Computed values

When colquiriite-type CaCrF6Li is calculated with r²SCAN+DMFT at 600 K, paramagnetic, the largest unscreened (instantaneous) local moment along one axis within DMFT is 3.01 μB and the largest persistent on-site moment along one axis in the paramagnetic DMFT solution is 2.93 μB.